First-principles data

| Crystal | Symmetry | Method | Remark | Incompressibility [GPa] |
|---|---|---|---|---|
| HfMoS3Te | P3m1, no. 156 | rVV10 | - | 39 |
| CaLaCoCu | Amm2, no. 38 | PBEsol | - | 51 |
| wolframite-type scandium tantalate | - | PBEsol | - | 184 |
| ordered Ta0.5Nb0.5As | Imm2, no. 44 | PET-OMAD-S (machine-learned potential) | - | 166 |
| Sr2Au3Sn | R-3m, no. 166 | PET-OMat-S (machine-learned potential) | - | 51 |
| Mg2BeHgTe4 | P-42m, no. 111 | PBEsol | - | 42 |
| Cu2ZnGeSeS3 | Cm, no. 8 | PBEsol | - | 81 |
| Pb2ZnSnTe4 | R-3m, no. 166 | PBEsol | - | 49 |
| CsAuZnTe2 | Cmme, no. 67 | PBEsol | - | 19 |
| ordered Ga0.25Al0.75P0.75Sb0.25 | Cm, no. 8 | PBEsol | - | 74 |
| Mg2SnTe3 | Immm, no. 71 | LDA | - | 52 |
| NaLi2Nb3O6 | Cm, no. 8 | MACE-MPA-0 (machine-learned potential) | - | 154 |
| Sb3AsO4F4 | P1, no. 1 | HSE06+D3(BJ) | doubtful: it relaxed to a cell whose proportions differ from the given one's by over 8% | 12 |
| TiFeIrIn | F-43m, no. 216 | PET-OMat-S (machine-learned potential) | - | 164 |
| LaTi2Mn3 | P4/mmm, no. 123 | PBEsol | - | 89 |
| Al6P3SbAs2 | Cm | PBEsol | - | 74 |
| ordered Zn0.75Cd0.25S0.25Se0.25Te0.5 | Cm, no. 8 | revPBE0 | - | 51 |
| CsMg4P3 | P4/mmm, no. 123 | PBEsol | - | 31 |
| BiIn | P4/mmm | PBEsol | - | 48 |
| BiSb3Te4Br4 | Cm | rVV10 | - | 22 |
| B33 ZrNi | - | PBEsol | - | 150 |
| Zn6SSe2Te3 | Pm, no. 6 | MACE-MPA-0 (machine-learned potential) | - | 50 |
| MnFe2Ni | R-3m, no. 166 | MACE-MPA-0 (machine-learned potential) | - | 155 |
| Y3Ag2 | Cmmm, no. 65 | PET-OMAD-S (machine-learned potential) | - | 59 |
| Hf3Ge3N8 | R-3m, no. 166 | SevenNet-0 (machine-learned potential) | - | 226 |
| TaTiRu3Co3 | P4mm | PBEsol | - | 271 |
| Ag3Cu | I4/mmm | PET-OMat-S (machine-learned potential) | - | 96 |
| ordered InP0.25As0.25Sb0.5 | I-4, no. 82 | PET-MAD-S 1.6 (machine-learned potential) | - | 51 |
| HgIn2TeSe3 | Cm, no. 8 | PBEsol | - | 32 |
| Na4PdPtSe4 | Cm, no. 8 | PBEsol | - | 35 |
| ordered Mg0.5Zn0.5Zr3O | Fm-3m, no. 225 | PBEsol | - | 135 |
| ordered Zr2Si0.5Sn0.5 | I422, no. 97 | PET-OMat-S (machine-learned potential) | - | 116 |